First-principles data

Formula	Symmetry	Case	Functional	Result
2H-gallium monoarsenide	-	strained +6.75% in shear between [0001] and [11-20]	DFT (r2SCAN)	lowest Γ-point phonon frequency excluding acoustic modes (imaginary reported as negative) 60.29 cm-1
monoclinic zirconium aluminum carbide Zr2AlC	C2/m	-	DFT (r2SCAN)	electronic DOS in a window of about ±0.4 eV centered on the Fermi energy 0.357 states/eV per atom; highest Gamma-point phonon wavenumber of the calculated cell 583.9 cm-1